{"compound": "Co3FeMnNi3", "space_group": "#115", "method": "r2SCAN+rVV10", "remark": "doubtful: it includes the strain energy of another functional's geometry", "energy of formation [eV per atom]": -0.08}